First-principles data

## SrPdMnSi2 [F222]
DFT (PBEsol) results
calculated band gap: 0.00 eV

## AuPdIn₂ [Pm]
N12 results
calculated band gap: 0.00 eV

## MgAsPN₄ [Cc]
DFT-LDA results
calculated band gap: 2.70 eV

## Ba₂Bi₂O₂Te₃ [C2/m], using the Ba₂Bi₂O₂Se₃ cell parameters
optB88-vdW results
calculated band gap: 1.25 eV